Computed values

The band of the O-H stretch of weakly hydrogen-bonded OH bonded to Si (the lower in wavenumber of 2 such; one mode per cell) at the reacting site before the step O-H* + Hf(NEtMe)4 → O-Hf(NEtMe)3* + HNEtMe on (101)-oriented alpha-cristobalite SiO2 with 4.9 Q3 Si-OH surface sites per nm² (1.6 nm² per periodic cell) was studied in r2SCAN+rVV10, where its d_avg of the bonds involved in the stretching mode equals 0.968 Å, its axial component of the bond's Cartesian interatomic force constant equals 47.1 eV/Å² and its hydrogen-bonded H···O separation equals 2.30 Å.